{"formula": "CH2C(O)CHC(CH2)O on Ru(10-15)", "xc": "rev-vdW-DF2", "nearest surface Ru distance from adsorbate C [Å]": 2.16, "nearest surface Ru distance from adsorbate O [Å]": 2.01, "max. C-C bond length (adsorbate) [Å]": 1.47, "maximum C-O bond length within the adsorbate [Å]": 1.34}